Formula	Symmetry	Case	Theory	Result	experiment
In2MnFeO6	P-6m2	+1.5% biaxial strain in the (0001) plane	PBEsol	DOS near EF (about ±0.2 eV) 0.208 states/eV per atom; spin polarisation of the electronic states near the Fermi level 13.90 %; largest local magnetic moment (spin contribution) 3.888 μ_B; strain-induced change in total energy 4.365 meV/atom; ⟨σ∥⟩ (tension positive) 4.053 GPa	-
monoclinic Al₈C₃Si₃	C2/m, No. 12	-	PET-OMat-S (machine-learned potential)	formation enthalpy 0.2 eV per atom	-
Ge3N4	I-43d	+1.5% biaxial strain in the (111) plane, other dimensions held	PBEsol	electron effective mass 0.19 mₑ	-
wurtzite AlP	P63mc	+1% uniaxial strain along [1-100]	HSE06@PBE	calculated minimum direct band gap 3.043 eV	unstrained AlP (F-43m): smallest direct gap = 3.6 eV (298 K, at zone centre)
hexagonal TaMoSe₂Te₂	P-6m2, No. 187	-	r²SCAN+rVV10	DOS near EF (about ±0.2 eV) 0.737 states/eV per atom	-
trigonal Mn₂NCl	P3m1, No. 156	+2.4% biaxial strain in the (0001) plane, other dimensions held	PBE	average nearest-neighbor distance 2.022 Å; smallest first-neighbour distance of chlorine 2.475 Å; d_max from Cl to its first coordination shell 2.514 Å	-
AgSb2AlTe5	P3m1	-	HSEsol	calculated electronic band gap 0.0 eV	-
hexagonal NbAs	P6₃mc, No. 186	-	revTPSS	average Fermi velocity 1.845 10⁵ m/s	-